First-principles data

Crystal & Case & Theory & Remark & Result \\
\hline
the gas-phase dissociation OBr2⁻ → BrO + Br⁻ & - & ωB97M-V//ωB97X-D3(BJ) & not checked against measurements & 0 K dissociation energy 0.46 eV \\
an O vacancy holding one H in amorphous InGaZnO4 of low density (5.24 g/cm³) & mean over sites, Fermi level at the conduction band minimum, against ½O2 and ½H2 & HISS & a learned potential made the glass; not checked against measurements; some of its traps are shallow in r2SCAN, and may ionise in a larger cell & charged-state formation energy (q = -1) 4.30 eV \\